We ran DFT-LDA on Zr₃Zn₄Se (space group I4/mcm, #140) and found that its average DOS within approximately ±0.4 eV of the Fermi level is 0.500 states/eV per atom.
We ran MS-PBEl on the (110) surface of BaCaHgBi2 (space group Cmc21) (9.4 Å film) and found that its E_vac − E_CBM is 3.3 eV.
We ran DFT (PBEsol) on the point defect Ba_Ca in monoclinic CaGe₂O₅ (1 out of 4) and found that its unit-cell parameter a is 6.644 Å, its b is 8.913 Å, its c-axis length is 6.933 Å, its avg. dopant–NN distance (7 neighbors) is 2.619 Å and its relative change in volume per atom is 3.231 %.
We ran DFT (PBEsol) on ScTi2PtN (space group I4/mcm) and found that its B0 is 190 GPa.